Simulation summary

r²SCAN+rVV10 predicts that Sn2K2S5 (C2/c) has a bulk modulus of 31 GPa.

HSE06 gives RbAuO (I4/mmm) a theoretical band gap of 2.73 eV.

r²SCAN+rVV10 gives PaCuBa3S6 (Cc) a field gradient Vzz (Cu) of 8.48 ×10²¹ V/m², a field gradient's asymmetry (Cu) of 0.14, a quadrupole coupling size (Cu) of 45.1 MHz, a highest NQR line (Cu) of 22.6 MHz, a field gradient Vzz (Pa) of 14.9 ×10²¹ V/m² and a field gradient's asymmetry (Pa) of 0.74.

r2SCAN gives rhombohedral Cr2Se3 (R-3) an elastic constant (C11) of 126 GPa, an elastic constant (C12) of 34.3 GPa, an elastic constant (C13) of 37.1 GPa, an elastic constant (C33) of 95.4 GPa, an elastic constant (C44) of 44.7 GPa and an elastic constant (C14) of -0.8 GPa.

r2SCAN gives AgMg2Ge2 (P4/mbm) a field gradient Vzz (Ge) of -2.43 ×10²¹ V/m², a field gradient's asymmetry (Ge) of 0.11, a quadrupole coupling size (Ge) of 11.5 MHz and a highest NQR line (Ge) of 1.91 MHz.

r2SCAN gives PdBaN (P42/mmc) a colour CIELAB (L*) of 52, a colour CIELAB (a*) of 5, a colour CIELAB (b*) of -1 and a colour CIELAB (C*) of 5.

r²SCAN+U gives K2ZnCoF6 (P4/mmm) a volume of 13.3 Å³ per atom.

r2SCAN predicts that Y6P5Se (C2/m) has an electrons per atom (filled shells, Y 4d) of 2.0, an electrons per atom (filled shells, P 3p) of 4.0, a band centre from the Fermi level (filled shells, P 3p) of -2.90 eV, an electrons per atom (filled shells, Se 4p) of 4.7 and a band centre from the Fermi level (filled shells, Se 4p) of -4.44 eV.

r²SCAN+rVV10 gives C12H10MnN2O6 (C2/c) a mean electron effective mass of 47.00 electron masses.

r2SCAN gives PtY5 (C2/m) a volume of 29.4 Å³ per atom.

r2SCAN predicts that ZnIrNiBa (R3m) has a volume of 21.8 Å³ per atom.

r²SCAN+rVV10 gives AgRb4Cl6 (P4/mnc) an electrons per atom (filled shells, Rb 4p) of 6.0, a band centre from the valence band top (filled shells, Rb 4p) of -9.07 eV, an electrons per atom (filled shells, Ag 4d) of 9.5, a band centre from the valence band top (filled shells, Ag 4d) of -2.99 eV, an electrons per atom (filled shells, Cl 3p) of 5.7 and a band centre from the valence band top (filled shells, Cl 3p) of -1.51 eV.

r²SCAN shifted to the HSE06 gap predicts that IrSbTe (P21/c) has a refractive index at 589 nm (at 51° from c) of 4.90, a refractive index at 589 nm (at 36° from a) of 5.23 and a refractive index at 589 nm (along b) of 5.21.

r2SCAN gives DyP5 (P21/m) (remark: 4f levels left out) a gap slope with pressure of -21.1 meV/GPa, a theoretical gap slope with log volume of 1.45 eV, a theoretical least direct gap slope with log volume of 0.82 eV and a hydrostatic bulk modulus of 68.5 GPa.

HSE06 predicts that SiO2 (C2/m) has a theoretical band gap of 7.65 eV. Experimentally, SiO2 (phase not stated) has a band gap of 9.0 eV (300 K).

r2SCAN gives PdCaSrBa2 (P4/mmm) a permittivity at 633 nm (ε1) of -6.4 and a permittivity at 633 nm (ε2) of 8.2.